First-principles data

Within DFT (r2SCAN), hexagonal Y5Si3 in P6_3/mcm is found to have a volume per atom of 24.8 Å³ per atom.
Within DFT (r2SCAN), hexagonal Rh4YLi in P6_3mc is found to have a volume per atom of 16.4 Å³ per atom.
Within r2SCAN+rVV10, triclinic Ta4In9F24 in P-1 (no spin) is found to have a volume per atom of 17.3 Å³ per atom.
Within r2SCAN+rVV10, YNi3Be2 in Cmmm is found to have a volume per atom of 12.3 Å³ per atom.
Within DFT (r2SCAN), monoclinic Ca3K2Si3O10 in C2/c is found to have a volume per atom of 13.2 Å³ per atom.
NaSn2P2 in R-3m was studied in DFT (r2SCAN), where its volume per atom equals 24.1 Å³ per atom.
cubic BePt2Li in Fm-3m was studied in DFT (r2SCAN), where its volume per atom equals 11.6 Å³ per atom.
Within r2SCAN+rVV10, CaInSeBr3 in P3m1 is found to have a volume per atom of 32.0 Å³ per atom.
Within r2SCAN+rVV10, rhombohedral Cu3YTe3 in R-3 is found to have a volume per atom of 23.4 Å³ per atom.
HoAgZn2 in Fm-3m was studied in DFT (PBEsol), where its volume per atom equals 17.5 Å³ per atom.
Within r2SCAN+rVV10, rhombohedral SnAgNa3 in R3m is found to have a volume per atom of 23.5 Å³ per atom.
Within r2SCAN+rVV10, trigonal MgTb6O6Cl8 in P-3m1 is found to have a volume per atom of 19.9 Å³ per atom.